SrMgZn2Ge2 (space group P-3m1), (11-20) surface, 8.6 Å film by r2SCAN meta-GGA -> VBM depth below vacuum 3.3 eV
Cs<sub>2</sub>TlAs (010) surface (space group #11), 5.0 Å thick film by r2SCAN meta-GGA -> VBM depth below vacuum 1.6 eV
Mg2Zn3Se2Te3 (space group R3m), (11-20) surface, 6.4 Å film by HISS+SOC -> VBM depth below vacuum 6.1 eV
CdSn7O8 (space group Pmm2), sheet, 1 layer by HSE06 hybrid DFT (remark: doubtful) -> VBM depth below vacuum 5.9 eV
BeCN<sub>2</sub>, (100) film, film thickness ~9 Å, plane indexed on the ordered lattice, Ge replacing the outermost C atoms by sX-LDA -> VBM depth below vacuum 5.3 eV
LiMnF<sub>4</sub> (010) surface (space group #14), 9.3 Å thick film by r²SCAN+rVV10 -> VBM depth below vacuum 7.2 eV
MgCdO2 (space group Pmmn), (010) surface, 4.5 Å film by HSE06 hybrid DFT -> VBM depth below vacuum 5.7 eV
Mg<sub>2</sub>HgZn<sub>2</sub>Se<sub>5</sub> (11-20) surface (space group #160), 6.2 Å thick film by GGA-PBEsol -> VBM depth below vacuum 5.7 eV
ordered Cd<sub>0.75</sub>Hg<sub>0.25</sub>S (110) surface (space group #31), 10.8 Å thick film by GGA-PBEsol -> VBM depth below vacuum 5.9 eV
HfZrN<sub>2</sub>O (100) surface (space group #107), 4.0 Å thick film by r2SCAN meta-GGA -> VBM depth below vacuum 5.1 eV
ScPb<sub>2</sub>BiO<sub>6</sub> (010) surface (space group #14), 11.7 Å thick film by GGA-PBEsol -> VBM depth below vacuum 5.8 eV
monoclinic cobalt metagermanate (001) surface, 7.4 Å thick film by r2SCAN meta-GGA -> VBM depth below vacuum 5.9 eV
chalcopyrite AgInSe2 (space group I-42d), (110) surface, 10.7 Å film by HSE06 hybrid DFT -> VBM depth below vacuum 6.3 eV
ordered HgSe<sub>0.6</sub>Te<sub>0.4</sub> (010) surface (space group #44), 11.1 Å thick film by GGA-PBEsol -> VBM depth below vacuum 5.0 eV
AlAsSiS, sheet by HSE12s (remark: doubtful) -> VBM depth below vacuum 6.4 eV
RbMgMnCl6 (space group C2), (100) surface, 9.8 Å film by r2SCAN meta-GGA -> VBM depth below vacuum 7.2 eV